With r2SCAN, we obtain for interstitial O near the a-HfO2/a-SiO2 interface (5.0 Å into the amorphous SiO2 from interface 1, bonded to 1 O + 1 Si at charge 0, bonded to 2 Si at charge -2, Fermi level at the VBM of amorphous HfO2, against O2 molecules) (remark: one site in one model; not checked against measurements) an E_form(q = 0) of 1.16 eV, an E_form(q = -1) of 3.72 eV and an E_form(q = -2) of 6.45 eV.

With r2SCAN, we obtain for a Si monovacancy in the vicinity of the Si0.75Ge0.25(110)/SiO2 interface with Si0.75Ge0.25 biaxially strained to the Si lattice parameter (8.5 Å into Si0.75Ge0.25 from interface 2, site bonded to 1 Ge + 3 Si, EF at the Si0.75Ge0.25 VBM, against Si) (remark: one site in one model; not checked against measurements) an E_form(q = -1) of 3.81 eV.

With HISS, we obtain for interstitial F near the interface of amorphous Al2O3 on amorphous InGaZn4O7 (3.7 Å into the amorphous Al2O3 from interface 1, bonded to 1 Al at charge +1, bonded to 2 Al at charge -1, Fermi level at the VBM of amorphous InGaZn4O7, against F2 molecules) (remark: one site in one model; includes a wider rearrangement of the stack; the defect moves or rebonds away from this site; its depth differs with its charge; not checked against measurements) an E_form(q = +1) of -2.81 eV.

Calculations on cyclo[CCHCHCHCH] on Ir(211) + 5.5 O/nm² (slab area 1.09 × 10⁻¹⁴ cm² per cell) with optB88-vdW//rev-vdW-DF2 (remark: the same calculation in rev-vdW-DF2 missed its lab check on clean surfaces) yield a formation energy relative to CH4(g) and H2(g) of 5.05 eV and an adsorption energy relative to that on the clean surface (positive = destabilized) of 0.81 eV.

Calculations on SiF3 adsorbed on the Si-terminated HfSi(210) surface (b < c < a) with r2SCAN+rVV10//rev-vdW-DF2 (remark: the same calculation in rev-vdW-DF2 missed its lab check) yield a formation energy referenced to gas-phase HF, SiH4 and H2 of -5.02 eV.

Calculations on interstitial nitrogen near the Si(001)/SiO2 interface (model 2) (1.3 Å into the Si from interface 1, bonded to 3 Si at charge +1 and to 3 Si at charge -1, EF at the Si VBM, vs. N2 molecules) with r2SCAN (remark: one site in one model; not checked against measurements) yield an E_form(q = +1) of -0.73 eV.

With r2SCAN, we obtain for a near-interface Ga vacancy, Al2O3 on As-terminated (001) In0.5Ga0.5As (8.4 Å into the In0.5Ga0.5As from interface 2, the lower As-terminated (001) face of In0.5Ga0.5As against Al2O3, at a site bonded to 4 As, Fermi level at the VBM of In0.5Ga0.5As, against α-Ga) (remark: one site in one model; not checked against measurements) an E_form(q = -1) of 3.63 eV, an E_form(q = -2) of 3.65 eV and an E_form(q = -3) of 4.04 eV.

With optB88-vdW//rev-vdW-DF2, we obtain for CH3CHC on the Al/Cu-terminated (101) facet of the θ phase of CuAl2 (remark: the same calculation in rev-vdW-DF2 missed its lab check) a formation energy relative to CH4(g) and H2(g) of 3.11 eV.

Calculations on AlH2(N(CH3)3) adsorbed on Al-terminated Ni2Al3(10-11) with r2SCAN+rVV10//rev-vdW-DF2 (remark: the same calculation in rev-vdW-DF2 missed its lab check) yield a formation energy (reference phases: Al(s), CH4(g), NH3(g), H2(g)) of 1.17 eV.

With RPBE//rev-vdW-DF2, we obtain for C2H5 on Ru(0001) with 1.3 dmpd nm⁻² preadsorbed (1.59 nm² cell, dmpd: 2,4-dimethylpentadienyl) (remark: the same calculation in rev-vdW-DF2 missed its lab check on clean surfaces) a formation energy relative to CH4(g) and H2(g) of 1.86 eV.

With HISS, we obtain for interstitial O near the a-Hf0.5Zr0.5O2/a-SiO2 interface (5.8 Å inside a-Hf0.5Zr0.5O2 from interface 2, coordinated by 2 O (q = +2) or by 1 Hf and 2 Zr (q = -2), EF = EV of a-Hf0.5Zr0.5O2, O2 molecule reference) (remark: one site in one model; the defect moves or rebonds away from this site; not converged with the cell's size; its depth differs with its charge; not checked against measurements) an E_form(q = -2) of 5.62 eV.

With HISS, we obtain for O interstitial near the Ge(001) interface with HfO2 (7.2 Å into the Ge from interface 2, the lower (001) face of Ge against HfO2, bonded to 2 Ge at charge 0, Fermi level at the VBM of Ge, against O2 molecules) (remark: one site in one model; not checked against measurements) an E_form(q = 0) of -1.44 eV.

Calculations on an H interstitial near where HfO2 meets the (0001) face of GaN (0.1 Å into the GaN from interface 2, the N face, (000-1), of GaN against HfO2, bonded to 1 N at charge +1, bonded to 3 Hf at charge -1, Fermi level at the VBM of GaN, against H2 molecules) with HISS (remark: one site in one model; includes a wider rearrangement of the stack; not converged with the cell's size; not checked against measurements) yield an E_form(q = -1) of 2.27 eV.

Calculations on atomic H adsorbed on Al/Ni-terminated NiAl(110) precovered with 2.4 dmap per nm² (1.64 nm² cell, dmap: 1-dimethylamino-2-propoxide) with RPBE//rev-vdW-DF2 (remark: the same calculation in rev-vdW-DF2 missed its lab check on clean surfaces; the layer rearranges into a lower form than its reference) yield an E_form (ref. H2(g)) of -0.18 eV.

Calculations on oxygen interstitial in low-density a-InGaZnO4 with a density of 5.53 g cm⁻³ (where, in charge state 0, a peroxide bond joins an O lying 1.96 Å from Zn and 2.13 Å from In to an O lying 2.18, 2.24 and 2.33 Å from three In atoms, EF at the conduction band bottom, referenced to half the energy of O2) with HSE06 (relaxed in HSE06) (remark: a learned potential made the glass; not checked against measurements, and a related check on crystals missed; one site in one model; includes a lasting rearrangement of the glass) yield an E_form, charge state -1 of 0.00 eV and an E_form, charge state -2 of -1.39 eV.

Calculations on Al(N(CH3)2)3Cl adsorbed on Al/Ru-terminated RuAl(110) with rev-vdW-DF2 (remark: this method missed its lab check) yield a ΔEf (vs. Al(s), CH4(g), NH3(g), HCl(g), H2(g)) of 0.92 eV.

Calculations on H interstitial near the polar-face interfaces of SiO2 on 4H-SiC, model 3 (1.2 Å into the amorphous SiO2 from interface 1, the Si face, (0001), of 4H-SiC against SiO2, bonded to 1 C at charge +1, bonded to 1 Si at charge -1, Fermi level at the VBM of 4H-SiC, against H2 molecules) with HSE06 (remark: one site in one model; not checked against measurements) yield an E_form(q = +1) of -1.84 eV, an E_form(q = 0) of -0.08 eV and an E_form(q = -1) of 2.64 eV.

With optB88-vdW//rev-vdW-DF2, we obtain for Al(N(CH3)2)2 adsorbed on Al-terminated D023-ZrAl3(110) (remark: the same calculation in rev-vdW-DF2 missed its lab check) a formation energy (reference phases: Al(s), CH4(g), NH3(g), H2(g)) of 0.88 eV.

With optB88-vdW//rev-vdW-DF2, we obtain for Ni(cyclo[C(CHCH3)CHCHCHCH]) adsorbed on Ni-terminated δ-Ni2Si(100) (axes b < a < c) precovered with 15.3 Si per nm² (slab area 1.05 × 10⁻¹⁴ cm² per cell) (remark: the same calculation in rev-vdW-DF2 missed its lab check on clean surfaces) a formation energy relative to Ni(s), CH4(g) and H2(g) of 5.65 eV.

With HISS, we obtain for O vacancy near the amorphous La2O3/amorphous HfO2 interface (d = 4.9 Å into a-La2O3 from interface 1, 4 La nearest neighbors, EF − EV(a-La2O3) = 0, O2-molecule chemical potential) (remark: one site in one model; the defect moves or rebonds away from this site; not converged with the cell's size; a lower structure may be missing; not checked against measurements) an E_form(q = +2) of -2.53 eV.

With HISS, we obtain for interstitial O near the Al2O3/Ga-terminated GaAs(001) interface (1.0 Å into the amorphous Al2O3 from interface 2, the lower cation-terminated (001) face of GaAs against Al2O3, bonded to 1 Al + 2 Ga at charge +2, bonded to 1 Al + 2 Ga at charge -2, Fermi level at the VBM of GaAs, against O2 molecules) (remark: one site in one model; the defect moves or rebonds away from this site; its depth differs with its charge; not checked against measurements) an E_form(q = +2) of -2.23 eV.

Calculations on interstitial H in amorphous In-La oxide (In:La = 5:1) (mean over sites, Fermi level at the conduction band minimum, against ½H2) with r2SCAN (remark: a learned potential made the glass; not checked against measurements; some of its traps are shallow in r2SCAN, and may ionise in a larger cell) yield an E_form, charge state -1 of 0.72 eV.

With r2SCAN+rVV10//rev-vdW-DF2, we obtain for OH adsorbed on Rh(111) precovered with 2.5 Me-amd per nm² (1.57 nm² cell, Me-amd: N,N'-dimethylacetamidinate) (remark: the same calculation in rev-vdW-DF2 missed its lab check on clean surfaces; the slab's lower magnetic state isn't used) a formation energy relative to H2O(g) and H2(g) of -0.19 eV.

Calculations on interstitial H near the interface of amorphous Al2O3 on amorphous SiO2 (0.7 Å into the amorphous SiO2 from interface 1, bonded to 1 O at charge +1, bonded to 2 Al at charge -1, Fermi level at the VBM of amorphous Al2O3, against H2 molecules) with r2SCAN (remark: one site in one model; not checked against measurements) yield an E_form(q = +1) of -2.07 eV and an E_form(q = 0) of 2.20 eV.